## NW3 in P6322
WC results
volume: 13 Å³ per atom

## CuMoZn2 in P4/mmm
HISS results
volume: 14 Å³ per atom

## I4InNaRb2 in P2/m, (100) plane strained biaxially by -0.75%
DFT-r2SCAN results
volume: 44 Å³ per atom

## SSeTe4Zr2 in Pm
DFT (LDA) results
volume: 25 Å³ per atom